SiO2 on the Si3N4 substrate, interstitial Si (charge +2; 6.8 Å into the amorphous Si3N4 from the interface; nearest its centre are Si at 0.0 Å, N at 1.7 Å and N at 1.7 Å) in a stack | PBEsol on HSE06 geometries (remark: atoms' shifts narrowly missed their lab check; one small model of the interface; includes a wider rearrangement of the stack; a bond of the stack has broken) | initial-state Si 2p binding-energy shift caused by the defect (one atom 3.2 Å from the defect's centre): 1.03 eV | initial-state N 1s binding-energy shift caused by the defect (one atom 3.2 Å from the defect's centre, the lower in value of 2 sorts there): 0.00 eV | initial-state N 1s binding-energy shift caused by the defect (one atom 3.2 Å from the defect's centre, the higher in value of 2 sorts there): 0.15 eV
nitrided SiO2 film on the Si(001) substrate, regular Si-Si bond with added O (charge 0; 1.1 Å into the Si from the interface; nearest its centre are O at 0.2 Å, Si at 1.6 Å and Si at 1.6 Å) in a stack | PBEsol on HSE06 geometries (remark: atoms' shifts narrowly missed their lab check; one small model of the interface) | initial-state Si 2p binding-energy shift caused by the defect (mean over 2 atoms 1.6 Å from the defect's centre): 0.18 eV | initial-state N 1s binding-energy shift caused by the defect (one atom 2.7 Å from the defect's centre): -0.16 eV | initial-state O 1s binding-energy shift caused by the defect (one atom 2.7 Å from the defect's centre): 0.02 eV | initial-state O 1s binding-energy shift caused by the defect (one atom 2.9 Å from the defect's centre): -0.02 eV | initial-state Si 2p binding-energy shift caused by the defect (mean over 2 atoms 3.0 Å from the defect's centre): -0.06 eV | initial-state Si 2p binding-energy shift caused by the defect (mean over 2 atoms 3.1 Å from the defect's centre): -0.10 eV
HfO2/SiO2 bilayer on (001) silicon, interstitial O (charge 0; 0.8 Å into the Si from the Si/SiO2 interface at the channel's upper face; nearest its centre are O at 0.0 Å, Si at 1.6 Å and Si at 1.6 Å) in a stack | PBEsol on HSE06 geometries (remark: atoms' shifts narrowly missed their lab check; one small model of the interface) | initial-state Si 2p binding-energy shift caused by the defect (one atom 1.6 Å from the defect's centre, the lower in value of 2 sorts there): -0.04 eV | initial-state Si 2p binding-energy shift caused by the defect (one atom 1.6 Å from the defect's centre, the higher in value of 2 sorts there): 0.42 eV | initial-state O 1s binding-energy shift caused by the defect (one atom 2.6 Å from the defect's centre, the lower in value of 2 sorts there): -0.08 eV | initial-state O 1s binding-energy shift caused by the defect (one atom 2.6 Å from the defect's centre, the higher in value of 2 sorts there): 0.01 eV | initial-state O 1s binding-energy shift caused by the defect (one atom 3.1 Å from the defect's centre): 0.02 eV | initial-state Si 2p binding-energy shift caused by the defect (one atom 3.1 Å from the defect's centre): -0.21 eV
pseudomorphic Si0.5Ge0.5 on Si(001), Ge vacancy (charge 0; 4.9 Å into the Si0.5Ge0.5 from the interface; nearest its centre are Ge at 2.0 Å, Si at 2.0 Å and Ge at 2.1 Å) in a stack | PBEsol on HSE06 geometries (remark: atoms' shifts narrowly missed their lab check; one small model of the interface) | initial-state Si 2p binding-energy shift caused by the defect (one atom 4.4 Å from the defect's centre): 0.03 eV
Si4O5N2 on Si(001), O vacancy with added F (charge +1; 0.3 Å into the amorphous Si4O5N2 from the interface; nearest its centre are F at 0.1 Å, Si at 1.7 Å and Si at 2.0 Å) in a stack | PBEsol on HSE06 geometries (remark: atoms' shifts narrowly missed their lab check; one small model of the interface) | initial-state Si 2p binding-energy shift caused by the defect (one atom 1.7 Å from the defect's centre): 1.18 eV | initial-state Si 2p binding-energy shift caused by the defect (one atom 2.0 Å from the defect's centre): 0.95 eV | initial-state O 1s binding-energy shift caused by the defect (mean over 2 atoms 2.5 Å from the defect's centre): 0.80 eV | initial-state N 1s binding-energy shift caused by the defect (one atom 2.8 Å from the defect's centre): 0.65 eV | initial-state Si 2p binding-energy shift caused by the defect (one atom 3.1 Å from the defect's centre): 0.54 eV | initial-state N 1s binding-energy shift caused by the defect (one atom 3.2 Å from the defect's centre): 0.38 eV
4H-SiC/SiO2 heterostructure formed on the polar faces, C dangling bond (backed by three Si) with P in place of the C (charge 0; 0.3 Å into the 4H-SiC from the interface at the C face (000-1) of 4H-SiC; nearest its centre are P at 0.0 Å, Si at 2.2 Å and Si at 2.2 Å) in a stack | PBEsol on HSE06 geometries (remark: atoms' shifts narrowly missed their lab check; one small model of the interface) | initial-state Si 2p binding-energy shift caused by the defect (one atom 3.2 Å from the defect's centre): -0.05 eV | initial-state O 1s binding-energy shift caused by the defect (one atom 3.4 Å from the defect's centre): 0.01 eV | initial-state Si 2p binding-energy shift caused by the defect (one atom 3.5 Å from the defect's centre): -0.03 eV
orthorhombic-phase (100) Hf0.5Zr0.5O2 on top of a-SiO2, interstitial H (charge -1; 0.4 Å into the amorphous SiO2 from the interface; nearest its centre are H at 0.0 Å, Si at 1.6 Å and Zr at 2.1 Å) in a stack | PBEsol on HSE06 geometries (remark: atoms' shifts narrowly missed their lab check; one small model of the interface; the alloy is an ordered stand-in) | initial-state Si 2p binding-energy shift caused by the defect (one atom 3.6 Å from the defect's centre, the higher in value of 2 sorts there): -0.27 eV
ZrO2/SiO2 bilayer on (001) silicon, interstitial H (charge -1; 2.8 Å into the amorphous SiO2 from the Si/SiO2 interface at the channel's upper face; nearest its centre are H at 0.0 Å, Si at 1.4 Å and O at 2.1 Å) in a stack | PBEsol on HSE06 geometries (remark: atoms' shifts narrowly missed their lab check; one small model of the interface; atoms move off their sites) | initial-state Si 2p binding-energy shift caused by the defect (one atom 1.4 Å from the defect's centre): -1.10 eV | initial-state O 1s binding-energy shift caused by the defect (one atom 2.1 Å from the defect's centre): -1.54 eV | initial-state O 1s binding-energy shift caused by the defect (one atom 2.5 Å from the defect's centre, the 3rd highest in value of 3 sorts there): -0.27 eV | initial-state O 1s binding-energy shift caused by the defect (one atom 2.5 Å from the defect's centre, the 2nd highest in value of 3 sorts there): -0.04 eV | initial-state O 1s binding-energy shift caused by the defect (one atom 2.5 Å from the defect's centre, the highest in value of 3 sorts there): 0.06 eV | initial-state O 1s binding-energy shift caused by the defect (one atom 2.6 Å from the defect's centre): -0.17 eV